Calculations on the polar Pca2₁ phase of ZrO2 with 6.25 cat.% La and compensating vacancies on 1.56% of O sites (unstressed, one Zr30La2O63 SQS, uniform polarization inversion, polar → tetragonal → reversed polar) with HSE06 on r²SCAN+rVV10 geometries yield a calculated electronic band gap (at the transition state) of 4.94 eV.
With ωB97M-V//PBE0-D3(BJ), we obtain for the gas-phase reaction BF2(OH) → BF2 + OH (remark: not checked against measurements) a DH_298 (bond dissociation enthalpy) of 632.6 kJ mol⁻¹, a reaction Gibbs free energy at 298 K and 1 bar of 586 kJ mol⁻¹, a reaction Gibbs free energy at 500 K and 1 bar of 553 kJ mol⁻¹ and a reaction Gibbs free energy at 700 K and 1 bar of 521 kJ mol⁻¹.
With transition-state theory on rev-vdW-DF2//r²SCAN+rVV10, we obtain for the reaction Mo(cht)(CO)3 → C10H7MoO3* + H* (by C-H scission; Mo(cht)(CO)3 = tricarbonyl(cycloheptatriene)molybdenum) at a full inhibitor layer of trimethoxy(propyl)silane (bound by Si(nPr)(OMe)3 → SiC5H13O2* + CH2O* + ½ H2; 2.0 per nm²), less one molecule per cell, on clean W(110) surface (supercell area 1.48 nm², p_gas = 10 Pa) (remark: not checked against measurements; assumes that the H is carried off; the reference layer relaxed to a lower form; with estimated vibrations) a log10 of net reaction events per site per second at 150 °C, disregarding competing reactions of -2.1, a log10 of net reaction events per site per second at 250 °C, disregarding competing reactions of 0.8 and a log10 of net reaction events per site per second at 350 °C, disregarding competing reactions of 2.7.
With rev-vdW-DF2, we obtain for pseudomorphic Pb on single-layer MoS2 (remark: the same calculation in r2SCAN+rVV10 missed its lab check on wetting; the program warned about an electronic state) a per-atom atomization energy of the first adsorbed monolayer, to free atoms and the bare substrate of 2.65 eV.
Calculations on w-ZnO:Mg with Mg at 33.3% of cation sites ((0001) film, in-plane biaxial strain +1%, a single quasi-random Zn32Mg16O48 configuration, best (lowest) unconstrained path found for reversing P in 48 f.u.) with DFT (LDA) (remark: not checked against measurements) yield a polarisation switching barrier of 56.4 meV per formula unit.
With r²SCAN+rVV10, we obtain for a surface Ru atom (bonded to 9 Ru, and to Br of the adsorbate; level with the adsorbate-free surface's top heavy atom; one of 4 alike) beside intact adsorbed TiBr4 on clean Ru(0001) surface (surface coverage 0.99 nm⁻²) (remark: partly dissociated, with a bond stretched by over 18%) a length of the shortest ruthenium–ruthenium bond of 2.57 Å, a largest bond length d(Ru–Ru) of 2.75 Å and a d(Ru–Br_ads) of 2.68 Å.
With DFT (r2SCAN), we obtain for an In atom (bonded to 6 O; 3.11 Å from the defect) at interstitial H (charge +1; as a hydroxyl; nearest metals In at 2.5 Å, In at 2.6 Å, In at 2.7 Å, In at 2.9 Å and In at 3.1 Å) in amorphous phase of In-Ga-Zn-O with 10:1:1 cation stoichiometry (remark: not checked against measurements; a learned potential made the glass; includes a lasting rearrangement of the glass; without the cell's charged background, about 0.2 eV higher per unit of positive charge; with the core hole its sign may differ) an In 1s XPS binding energy shift (initial-state approximation) referenced to the mean of all In sites in the defect-free film of -0.08 eV and an initial-state ΔBE(In 1s) vs. the same atom without the defect of -0.08 eV.
Calculations on an O atom (bonded to 1 In and 2 Ga; 3.47 Å from the defect) at interstitial H (charge +1; as a hydroxyl; nearest metals Ga at 2.3 Å, Ga at 2.4 Å, Ga at 2.5 Å, Ga at 2.8 Å and Ga at 3.4 Å) in a-InGaO (In:Ga = 1:5) with DFT (r2SCAN) (remark: not checked against measurements; a learned potential made the glass; includes a lasting rearrangement of the glass; without the cell's charged background, about 0.2 eV higher per unit of positive charge; with the core hole its sign may differ) yield an O 1s XPS binding energy shift (initial-state approximation) referenced to the mean of all O sites in the defect-free film of -0.35 eV and an initial-state ΔBE(O 1s) vs. the same atom without the defect of 0.01 eV.
Calculations on Si–O bond cleavage in Si(OSiH3)2Cl-OSiH3 (a cluster model of SiO2) by OH⁻ in aqueous solution (extra explicit waters: 3, etchant: 1 M, mechanism: associative) with ωB97M-V/SMD//B3LYP-D4 (remark: this method missed its lab check) yield a free energy of the pre-reaction complex with respect to the isolated reactants at 25 °C of 42.2 kJ mol⁻¹, a ΔG at 25 °C from the separated reactants to the first transition state (Si–O bond formation with hydrogen transfer) of 59.6 kJ mol⁻¹, a Gibbs free energy of the intermediate (adduct) relative to the separated reactants at 25 °C of -11.9 kJ mol⁻¹, a G(TS2) − G(separated reactants) for Si–O bond breaking with H transfer at 25 °C of 28.5 kJ mol⁻¹ and a ΔG of the product complex vs. separated reactants (25 °C) of -20.8 kJ mol⁻¹.
With DFT (r2SCAN), we obtain for an In atom (bonded to 6 O; 2.61 Å from the defect) at interstitial H (charge +1; as a hydroxyl; nearest metals In at 2.6 Å, Zn at 2.6 Å, In at 2.6 Å, Ga at 2.7 Å and Zn at 2.9 Å) in amorphous InGaZnO4 (cooled at 3 K/ps) (remark: not checked against measurements; a learned potential made the glass; includes a lasting rearrangement of the glass; without the cell's charged background, about 0.2 eV higher per unit of positive charge; with the core hole its sign may differ) an In 1s XPS binding energy shift (initial-state approximation) referenced to the mean of all In sites in the defect-free film of 0.11 eV and an initial-state ΔBE(In 1s) vs. the same atom without the defect of 0.24 eV.
With ωB97M-V//PBE0-D3(BJ), we obtain for the gas-phase reaction ZrEt(NMe2)3 → ZrH(NMe2)3 + C2H4 (remark: not checked against measurements) a Δ‡H at 298 K (one step) of 135.9 kJ mol⁻¹, a Δ‡G (one step, 298 K, 1 bar) of 141 kJ mol⁻¹, a Δ‡G (one step, 500 K, 1 bar) of 143 kJ mol⁻¹ and a Δ‡G (one step, 700 K, 1 bar) of 146 kJ mol⁻¹.
Calculations on non-polar orthorhombic (Pbcn) Hf0.5Zr0.5O2 with Ga on 6.25% of the cation sites and Ta on 6.25% of the cation sites (stress-free, one quasi-random Hf14Zr14Ga2Ta2O64 cell) with DFT (PBEsol) (remark: not checked against measurements) yield a ΔE vs. Pca2_1 of 54.0 meV per formula unit.
With r²SCAN+rVV10 + SOC, we obtain for Se-site Pb in free-standing 2H-WSe2 single layer (remark: such values missed their lab check) a (-/2-) CTL above the VBM of 1.90 eV, a (-/2-) CTL below the CBM of -0.49 eV and an ε(-1/-2) − E_vac of -3.18 eV.
Calculations on Cp adsorbed on Mo(110) precovered with 10.7 O per nm² (1.12 nm² surface supercell) with rev-vdW-DF2 (remark: the layer has a lower arrangement that the search missed) yield a net atoms-in-molecules (AIM) charge of the adsorbate of -0.53 e, a work-function difference between the surface with and without the adsorbate of -0.47 eV and a highest unscaled harmonic adsorbate frequency ω_max of 3102 cm^-1.
With DFT (r2SCAN), we obtain for interstitial Cl (Cl_i) diffusion in Ta2N (space group P-31m) (Cl on the N site with that atom kicked out in the ground state, at the highest saddle point for 3D diffusion, where Cl has 4 Ta and 3 N neighbors) a vibrational quantum of Cl for the lower of two modes orthogonal to the reaction coordinate (rigid host) of 54 meV and a higher vibrational energy ħω of Cl perpendicular to the migration path (host atoms fixed) of 66 meV.
With r²SCAN+rVV10, we obtain for one Ar atom in HfO2 in the amorphous state (bottleneck geometry for a single cell: centre to nearest atom of the empty glass 1.43 Å, ring composition 5 Hf and 5 O, shortest guest–glass separation Ar···O 2.46 Å) (remark: not checked against measurements; a learned potential made the glass; bonds of the glass change) a permeation energy barrier ΔE_perm (top of the easiest pathway through the glass, with the free gas as zero) of 5.17 eV, an activation energy for diffusion, from the most stable site to the top of the easiest path through the glass of 4.39 eV and a ΔZPE (permeation barrier) of 0.04 eV.
Calculations on the reaction Pt(CH3)3Cp(g) + 1/2 Si2H6(g) → PtSi(s) + CpH(g) + 3/2 C2H4(g) + 5/2 H2(g) with ωB97M-V with measured sublimation enthalpies and rev-vdW-DF2's formation energy of the solid (remark: this method missed its lab check) yield an enthalpy change of the reaction at 298 K of -2.07 eV.
Calculations on B1 MgO with 4 substitutional Be on the Mg sublattice per 16-formula-unit supercell (one quasi-random cell, (111) film at +2% biaxial strain, space group P1, pseudocubic axes a ≤ b ≤ c, single domain at 0 K and fixed strain) with DFT (LDA) (remark: not checked against measurements; for one orientation of the dopants; r2SCAN+rVV10 misses the rise in permittivity seen in real (Be,Mg)O films) yield an out-of-plane differential permittivity averaged over fields from −1 to +1 MV/cm of 9.58, a P(1 MV/cm) − P(0) along the film normal of 0.76 μC/cm² and an energy-storage density W at 1 MV/cm normal to the film of 0.38 J/cm³.
Calculations on the gas-phase dissociative ionization e⁻ + W(CO)4(NCMe) → W(CO)4 + MeCN⁺ + 2 e⁻ (NCMe: acetonitrile) with ωB97M-V//ωB97X-D3(BJ) (remark: not checked against measurements) yield a 0 K thermochemical limit for the reaction of 13.41 eV.
Calculations on a surface O atom (bonded to 6 Mg; 2.3 Å below the surface's top heavy atom; one of 12 alike) of hydroxylated MgO(111) surface with 13.1 bridging OH groups per nm² with r²SCAN on r²SCAN+rVV10 geometries yield a ground-state QTAIM charge of O of -1.66 e and a Bader atomic charge q(O) in the core-hole final state, hole charge counted of -0.93 e.
With ωB97M-V/SMD//B3LYP-D4 with no outer waters, we obtain for the ligand substitution [Ga(H2O)6]³⁺ + C5H7O2⁻ → [Ga(C5H7O2)(H2O)4]²⁺ + 2 H2O in water (ligand, in any protonation state: acetylacetonate) (remark: this method missed its lab check; the method's mean absolute error on like measurements is 8.1 log units) a decadic logarithm of the complexation constant at 25 °C of 24.5 and a standard reaction free energy ΔG° at 25 °C of -139.8 kJ mol⁻¹.
Calculations on 9R Li (space group R-3m) with hybrid DFT (HSE06) (remark: not checked against measurements) yield an areal ballistic conductance for transport normal to the (0001) plane of 0.788 ×10¹⁵ S/m², an areal ballistic conductance for transport normal to the (10-10) plane of 0.756 ×10¹⁵ S/m², an areal ballistic conductance for transport normal to the (11-20) plane of 0.778 ×10¹⁵ S/m², an areal ballistic conductance for transport normal to the (10-11) plane of 0.756 ×10¹⁵ S/m² and an orientation-averaged ballistic conductance per unit area of 0.763 ×10¹⁵ S/m².
Calculations on the gas-phase conversion of NbF5 to Nb(SiCl3)F4 via silylation by SiHCl3 with release of HF with ωB97X-D3(BJ) yield an entropy change from separated reactants to the transition state on the singlet potential energy surface at 298 K and 1 bar of -170.4 J/(mol K) and a zero-point energy of the singlet transition state relative to the separated reactants of -3.4 kJ mol⁻¹.
Calculations on Ce on Si's site in β-Si3N4 (space group P63/m) with DFT (r2SCAN) (remark: this charge state isn't settled) yield a dNN(Ce–N) at q = +2 of 2.15 Å and an off-centre displacement of the Ce atom at charge +2 of 2.10 Å.
Calculations on the gas-phase dissociative electron attachment e⁻ + AlF3(PMe3) → AlF3⁻ + PMe3 with r²SCAN-D4//ωB97X-D3(BJ) (remark: not checked against measurements) yield a 0 K thermochemical limit for the reaction of 0.53 eV.
Calculations on a (110) superlattice of perovskite SrTiO3 and BaZrO3 (3 and 1 cation planes in turn, stress-free, space group Pmc21, pseudocubic axes a ≤ b, single domain at 0 K and fixed strain) with r²SCAN+rVV10 with PBEsol's Born charges and ε∞ (remark: this method missed its lab check; the cell is polar, so this may be a frozen ferroelectric's response; omits the quantum motion that keeps real SrTiO3 non-polar) yield a k value normal to the layers between fields of ±1 MV/cm of 91.6, an induced polarization perpendicular to the layers at E = 1 MV/cm of 8.02 μC/cm² and a stored energy density at an out-of-plane field of 1 MV/cm of 3.95 J/cm³.
With harmonic transition-state theory on RPBE//rev-vdW-DF2, we obtain for H atom transfer from adsorbed CH2 to the Si-terminated (112) surface of tetragonal WSi2, leaving CH* (remark: the surface itself rearranges) a base-10 logarithm of the forward reaction rate constant in s⁻¹ at 200 °C of 5.6, a base-10 logarithm of the forward reaction rate constant in s⁻¹ at 300 °C of 6.9, a base-10 logarithm of the forward reaction rate constant in s⁻¹ at 400 °C of 7.9 and a base-10 logarithm of the per-site reverse rate constant in s⁻¹ at 300 °C and unit coverages of 3.5.
With HSE06-D3(BJ)//r²SCAN+rVV10, we obtain for the reaction C2H5* → H* + C2H4(g) (β-hydride elimination; the group's β H atom goes to a surface P atom that is bonded to its site) at two bonded surface atoms (In-C2H5 and bare P) on otherwise unpassivated InP(110) surface (surface cell area 1.47 nm²) (remark: not checked against measurements; the reference surface relaxed to a lower form) an activation energy of 1.09 eV and a ΔE‡_rev (adsorbed products) of 0.55 eV.
Calculations on one impact of a neutral 6.8 eV Xe atom on bare Pt(111) (incident at 30° from the normal, on a line that passes 0.97 Å from Pt at the top and 1.60 Å from Pt at the top, slab at 0 K, at the moment of the greatest force on the projectile) with RPBE on r²SCAN geometries (remark: not checked against measurements; one trajectory, not a mean) yield a potential energy relative to the slab at rest and the projectile at infinity of 4.50 eV.
With LAK ΔSCF on r²SCAN geometries, we obtain for an O atom (bonded to 2 Hf at 1.98 to 2.04 Å and 1 Ti at 2.22 Å; 2.2 Å into the amorphous HfO2 from the electrode's outer plane) in a stack of amorphous HfO2 sandwiched between TiN(001) electrodes (remark: atoms' shifts narrowly missed their lab check; one small model of the interface; the stack has a lower, rebuilt form; the oxide's binding energies are probably too high) an O 1s BE (vs. EF, calibrated to one measured line) of 531.09 eV.
With r²SCAN-D4//ωB97X-D3(BJ), we obtain for dissociative ionization of gas-phase AlFCl by electron impact to give AlF⁺ + Cl + 2e⁻ (remark: not checked against measurements) a 0 K thermochemical limit for the reaction of 12.63 eV.
With optB86b-vdW on r²SCAN geometries, we obtain for a Ta substitutional on Ti (Ta_Ti) in TiN (space group Fm-3m) (remark: not checked against measurements) a solution energy of Ta relative to bulk Ta and bulk Ti of 1.55 eV.